PET-OMat-S (machine-learned potential) gives a neutral Cu-on-Ni antisite (site 1 of 2) in Ni2CuAl3 in P21/m (24-atom cell, from the pure elements) an E_f of 0.92 eV.